formula; space group; case; method; remark; result
Ga2TeS; #187; -1.5% biaxial strain parallel to (0001); PBEsol+D3(BJ); -; calculated band gap 0.00 eV
Mn2CuLiO4; #2; -; PET-OMat-S (machine-learned potential); -; lowest optical phonon at the zone centre (negative if imaginary) -111.3 cm⁻¹
Mo3NbS8; #44; -0.8% uniaxial deformation along [100]; LDA; -; volume 17.0 Å³ per atom
Li2Na2OS; #166; -; GGA-PBE; -; formation energy -1.11 eV per atom
Zn2HgCdS4; #156; under biaxial strain of +2% in the (0001) plane, other dimensions fixed; HSE06@PBE; -; calculated smallest direct gap 1.597 eV
Bi4AsO4I; #12; -1.5% uniaxial deformation along [001]; GGA-PBEsol; -; volume 19.4 Å³ per atom
vacancy-ordered double perovskite potassium hexachlorotitanate; -; +1.6% uniaxial deformation along [110]; GGA-PBEsol; doubtful; hole mass (harmonic mean over directions) 1.386 m_e
Cd4TeSeS2; #8; -; r²SCAN; -; hole mass (harmonic mean over directions) 0.322 m_e